First-principles data

CuF<sub>4</sub>Pd [C2/m]; DFT-r2SCAN; magnetic moment: 0.17 μ_B/atom
CsCrWN4 [R-3m]; DFT-r2SCAN; magnetic moment: 0.14 μ_B/atom
BaPtH6 [R-3m]; DFT-r2SCAN; magnetic moment: 0.00 μ_B/atom
BTa [Cmcm]; DFT-r2SCAN; magnetic moment: 0.00 μ_B/atom
Au<sub>2</sub>Ca<sub>3</sub>In [P4/mmm]; DFT-r2SCAN; magnetic moment: 0.00 μ_B/atom
α-Al<sub>2</sub>O<sub>3</sub>; DFT-HSE06; magnetic moment: 0.00 μ_B/atom
AuBiLi<sub>2</sub> [F-43m]; r²SCAN+rVV10; magnetic moment: 0.00 μ_B/atom
Ta6AuSn [Pm-3]; DFT-PBE; magnetic moment: 0.00 μ_B/atom
Ca<sub>2</sub>O<sub>4</sub>U [Pbam]; r²SCAN+U (remark: the magnetic order is undecided); magnetic moment: 0.29 μ_B/atom
LiLuF4 [P4/nbm]; DFT-r2SCAN; magnetic moment: 0.00 μ_B/atom
F<sub>4</sub>Li<sub>2</sub>Ni [P2]; DFT-r2SCAN (remark: the magnetic order is undecided); magnetic moment: 0.17 μ_B/atom
B<sub>4</sub>Lu<sub>3</sub>Ru<sub>11</sub> [P6/mmm]; DFT-r2SCAN; magnetic moment: 0.00 μ_B/atom
Tl2SrO4 [Fd-3m]; r²SCAN+rVV10; magnetic moment: 0.00 μ_B/atom
C<sub>4</sub>N<sub>4</sub>PtZn [P4/nmm]; DFT-r2SCAN; magnetic moment: 0.00 μ_B/atom
Hf2CoRhAs2 [R3m]; DFT-r2SCAN; magnetic moment: 0.00 μ_B/atom
CsO<sub>3</sub>P [Pca2<sub>1</sub>]; r²SCAN+rVV10; magnetic moment: 0.00 μ_B/atom
Al<sub>3</sub>Pd<sub>2</sub>Ru<sub>2</sub>Sc [R3m]; DFT-r2SCAN; magnetic moment: 0.00 μ_B/atom
RbSe<sub>2</sub>Tl [I4/mcm]; HSEsol; magnetic moment: 0.00 μ_B/atom
CaPbSr [Pnma]; DFT-r2SCAN; magnetic moment: 0.00 μ_B/atom
BNb<sub>5</sub>Si<sub>2</sub> [Fmmm]; DFT-PBE; magnetic moment: 0.00 μ_B/atom
Li4RuOsO7 [P1]; DFT-r2SCAN; magnetic moment: 0.00 μ_B/atom
C<sub>3</sub>Ge<sub>4</sub>Mn<sub>6</sub>Th<sub>4</sub> [Pmmm]; DFT-r2SCAN (remark: the magnetic order is undecided); magnetic moment: 0.04 μ_B/atom
C<sub>3</sub>SZr<sub>4</sub> [P6<sub>3</sub>/mmc]; DFT-PBE; magnetic moment: 0.00 μ_B/atom
Ba<sub>3</sub>Sb<sub>2</sub> [P-3m1]; r²SCAN+rVV10; magnetic moment: 0.00 μ_B/atom
BaNdCo2O6 [P4/mmm]; DFT-PBE (remark: 4f moments left out); magnetic moment: 0.40 μ_B/atom
Bi<sub>2</sub>O<sub>6</sub>Zn [P-31m]; r²SCAN+rVV10; magnetic moment: 0.00 μ_B/atom
CsFeO<sub>2</sub> [Ima2]; r²SCAN+U+rVV10; magnetic moment: 0.00 μ_B/atom
scheelite-type O<sub>4</sub>ReTl; DFT-r2SCAN; magnetic moment: 0.00 μ_B/atom
K<sub>2</sub>LiP<sub>2</sub>Sc [Pccm]; HSEsol; magnetic moment: 0.00 μ_B/atom
EuIr<sub>5</sub> [P6/mmm]; DFT-r2SCAN; magnetic moment: 0.91 μ_B/atom
BaGeO<sub>3</sub> [Cmcm]; DFT-HSE06; magnetic moment: 0.00 μ_B/atom
Hf<sub>3</sub>Ni<sub>2</sub>Sc [Fmm2]; DFT-PBE; magnetic moment: 0.00 μ_B/atom